Calculated properties

Q: What does RPBE//rev-vdW-DF2 give for CH3C-covered Rh(100) (cell cross-section 1.16 nm^2)?
A: The mean formation energy per adsorbate (0.9 per nm², against CH4(g) and H2(g)) is 1.50 eV, the mean formation energy per adsorbate (3.4 per nm², against CH4(g) and H2(g)) is 1.56 eV, the mean formation energy per adsorbate (5.2 per nm², against CH4(g) and H2(g)) is 1.63 eV, the mean formation energy per adsorbate (6.9 per nm², against CH4(g) and H2(g)) is 1.70 eV, the mean formation energy per adsorbate (7.7 per nm², against CH4(g) and H2(g)) is 1.91 eV and the mean formation energy per adsorbate (8.6 per nm², against CH4(g) and H2(g)) is 2.10 eV.

Task: estimate the r²SCAN+rVV10//rev-vdW-DF2 result for an adlayer of EtCp on Al-terminated Ni2Al3(10-11) (cell cross-section 1.93 nm^2) (remark: not checked against measurements).
Answer: mean formation energy per adsorbate (4.1 per nm², against CH4(g) and H2(g)) 7.10 eV

Q: What does RPBE//rev-vdW-DF2 give for an adlayer of atomic Si on Al/Cu-terminated θ-CuAl2(101) (1.41 nm² cell) (remark: not checked against measurements; lies above a mixture of thinner and denser layers in rev-vdW-DF2)?
A: The mean formation energy per adsorbate (10.7 per nm², against SiH4(g) and H2(g)) is 0.15 eV.

Task: estimate the rev-vdW-DF2 result for adsorbed CH3C on Al/Cu-terminated η2-CuAl(001), axes b < c < a (cell cross-section 1.23 nm^2) (remark: not checked against measurements; the surface itself rearranges; at best metastable in rev-vdW-DF2).
Answer: mean formation energy per adsorbate (9.7 per nm², against CH4(g) and H2(g)) 2.85 eV